Computed values

With rev-vdW-DF2, we obtain for an ordered monolayer of the phosphonic acid C6H7O3P (R-PO(OH)2 → RPO3H* + ½ H2, R = phenyl) on unmodified ZrN (100) surface (3.18 molecules per nm², 1 per cell) (remark: this kind of calculation missed its lab check; such changes were mostly too negative) a work function shift relative to the uncoated surface of 0.01 eV. Calculations on an ordered monolayer of the sulfonic acid C6H6O3S (R-SO3H → RSO3* + H*, R = phenyl, H* on a surface anion) on clean rutile SnO2(110) slab (4.66 molecules per nm², 2 per cell) with r²SCAN+rVV10 on rev-vdW-DF2 geometries (remark: this kind of calculation missed its lab check; sensitive to the slab's thickness; such changes were mostly too negative; not every molecule is bonded to the surface) yield a change in work function after coating, taken as the vacuum-level step with band bending neglected of -2.05 eV. Calculations on an ordered monolayer of the amine C12H27N (R-NH2 → RNH2*, R = dodecyl) on clean Pt(111) (3.75 molecules per nm², 1 per cell) with optB88-vdW on rev-vdW-DF2 geometries (remark: this kind of calculation missed its lab check; such changes were mostly too negative; noisy by about 0.05 eV) yield a work function shift relative to the uncoated surface of -3.15 eV. With r²SCAN+rVV10 on rev-vdW-DF2 geometries, we obtain for an ordered monolayer of the alkene C8H8 (Si-H* + R-CH=CH2 → Si-CH2CH2R*, R = phenyl) on H-passivated Si(110) surface with one H per top-layer Si (3.19 molecules per nm², 2 per cell) (remark: this kind of calculation missed its lab check; such changes were mostly too negative) a change in work function after coating, taken as the vacuum-level step with band bending neglected of -0.27 eV. Calculations on an ordered monolayer of the phosphonic acid C2H7O3P (R-PO(OH)2 → RPO3H* + ½ H2, R = ethyl) on clean Ag(111) (3.47 molecules per nm², 1 per cell) with BEEF-vdW on rev-vdW-DF2 geometries (remark: this kind of calculation missed its lab check; such changes were mostly too negative) yield a work function shift relative to the uncoated surface of -0.34 eV. Calculations on an ordered monolayer of the aminosilane C15H35NOSi (O-H* + R-SiMe2(NMe2) → O-SiMe2R* + HNMe2, R = 11-hydroxyundecyl) on β-Si3N4(0001) with OH at 6.0 × 10¹⁴ cm⁻² and NH at 6.0 × 10¹⁴ cm⁻² (2 molecules per nm², 1 per cell) with r²SCAN+rVV10 on rev-vdW-DF2 geometries (remark: this kind of calculation missed its lab check; such changes were mostly too negative) yield a change in work function after coating, taken as the vacuum-level step with band bending neglected of -1.58 eV. Calculations on an ordered monolayer of the amine C10H6F17N (R-NH2 → RNH2*, R = 1H,1H,2H,2H-perfluorodecyl) on clean Co(0001) (2.72 molecules per nm², 1 per cell) with optB88-vdW on rev-vdW-DF2 geometries (remark: this kind of calculation missed its lab check; such changes were mostly too negative; noisy by about 0.05 eV) yield a work function shift relative to the uncoated surface of -1.11 eV. Calculations on an ordered monolayer of the alcohol C10H5F17O (R-OH → RO* + H*, R = 1H,1H,2H,2H-perfluorodecyl, H* on a surface anion) on bare m-ZrO2(001) surface (2.48 molecules per nm², 2 per cell) with BEEF-vdW on rev-vdW-DF2 geometries (remark: this kind of calculation missed its lab check; such changes were mostly too negative; the surface may rebuild to a lower form) yield a change in work function after coating, taken as the vacuum-level step with band bending neglected of -0.42 eV. Calculations on an ordered monolayer of the carboxylic acid C7HF5O2 (R-COOH → RCOO* + ½ H2, R = pentafluorophenyl) on clean Al(111) (4.15 molecules per nm², 2 per cell) with r²SCAN+rVV10 on rev-vdW-DF2 geometries (remark: this kind of calculation missed its lab check; such changes were mostly too negative; a thicker slab binds a little more weakly) yield a work function shift relative to the uncoated surface of 0.01 eV. With optB88-vdW on rev-vdW-DF2 geometries, we obtain for an ordered monolayer of the amine C6H7N (R-NH2 → RNH2*, R = phenyl) on clean Rh(111) (3.22 molecules per nm², 1 per cell) (remark: this kind of calculation missed its lab check; such changes were mostly too negative; noisy by about 0.05 eV) a work function shift relative to the uncoated surface of -2.14 eV. With BEEF-vdW on rev-vdW-DF2 geometries, we obtain for an ordered monolayer of the phosphonic acid C11H25O4P (R-PO(OH)2 → RPO3H* + H*, R = 11-hydroxyundecyl, H* on a surface anion) on clean rutile TiO2(110) slab (2.61 molecules per nm², 1 per cell) (remark: this kind of calculation missed its lab check; sensitive to the slab's thickness; such changes were mostly too negative) a change in work function after coating, taken as the vacuum-level step with band bending neglected of -0.36 eV. Calculations on an ordered monolayer of the thiol C7H8S (R-SH → RS* + ½ H2, R = benzyl) on bare Ta(110) (3.72 molecules per nm², 2 per cell) with r²SCAN+rVV10 on rev-vdW-DF2 geometries (remark: this kind of calculation missed its lab check; such changes were mostly too negative; a ring has leant over, and binds through its carbons) yield a work function shift relative to the uncoated surface of -2.06 eV.